DFT results

At the r2SCAN level, Al2CN in No. 26 (no spin) shows a calculated density of 2.93 g/cm3, a cohesive energy (E_coh) of 5.39 eV atom⁻¹ and a N(EF) of 0.505 per eV per atom.
According to r2SCAN, BaBeSi in No. 194 has a bulk elastic modulus of 50 GPa.
According to r2SCAN+rVV10, K3Tc4O12 in No. 123 has a V/N of 11.9 A^3/atom.
At the r2SCAN level, Mg6B2N in P-6m2 shows a V/N of 15.4 A^3/atom.
According to PBEsol, Ba2La2Ga9Al3Th2N18 in P1 has a modulus of rigidity (G) of 56 GPa and an elastic modulus of 149 GPa.
At the r2SCAN+U level, Na2VHO2 in No. 12 shows a calculated density of 3.28 g/cm3.
At the r2SCAN level, ZnZrTa2O8 in No. 2 shows an E_f of -2.96 eV atom⁻¹.
According to a learned potential, harmonic, on a structure that the potential relaxed and DFT didn't, CaSnF4 in No. 38 has a lowest Γ-point optical phonon frequency from a machine-learned potential (negative if imaginary) of 26 1/cm, a MLIP highest zone-center phonon frequency without the non-analytical correction of 375 1/cm, a MLIP-predicted frequency of the softest cell-doubling mode (negative for an unstable mode) of -92 1/cm, an imaginary soft-mode frequency from an ML potential (most negative value, 0 if none) of -92 1/cm and a highest phonon frequency from a machine-learned interatomic potential of 430 1/cm.
According to HSE06+D3, Ga2As2HBr in P3m1 has an E_f of -0.40 eV atom⁻¹.
At the r2SCAN with the coupling to phonons level, BaSn in No. 63 shows a r2SCAN Sommerfeld coefficient of 1.33 mJ/(mol K²).
According to r2SCAN+U, Rb3NbO4 in No. 62 (no spin) has a calculated density of 3.96 g/cm3.
At the HSE06 level, Be2Nb2O7 in P-1 (temperature: 300) shows a lattice contribution to the thermal conductivity at 300 K, maximum over all directions (Boltzmann transport, HSE06) of 11.16 W m⁻¹ K⁻¹, an isotopically pure mean κL at 300 K (HSE06, BTE) of 9.90 W m⁻¹ K⁻¹, a relative weight of the four-phonon channel in the scattering of phonons that carry heat, from HSE06-based Boltzmann transport at 300 K of 8.7 %, a Λ at κ_cum/κL = 0.5 (HSE06 phonon BTE, 300 K) of 51.8 nm, a κL along a at 300 K (HSE06, BTE) of 9.41 W m⁻¹ K⁻¹ and a HSE06 phonon thermal conductivity in the b direction at 300 K from Boltzmann transport theory of 10.77 W m⁻¹ K⁻¹.
According to r2SCAN+rVV10, Ag2HgSnSe2S2 in No. 5 has a calculated density of 6.11 g/cm3, an energy relative to competing phases of 29 meV/atom and a cohesive energy (E_coh) of 3.04 eV atom⁻¹.
Measurements on TiS2 (P-3m1) find a density of 3.28 g/cm³. According to HSE06, titanium disulphide (TiS2) in No. 122 has a theoretical smallest valence-to-conduction band separation at the same k-point of 2.65 eV, a calculated density of 2.28 g/cm3 and an energy relative to competing phases of 273 meV/atom.
At the PBEsol level, LiAl3Si6 in No. 51 shows a calculated density of 2.31 g/cm3, an energy relative to competing phases of 79 meV/atom and a N(EF) of 0.21 per eV per atom.
At the r2SCAN+rVV10 level, AgHgAsF6 in P312 shows a calculated density of 6.19 g/cm3, an energy relative to competing phases of 67 meV/atom and a cohesive energy (E_coh) of 3.20 eV atom⁻¹.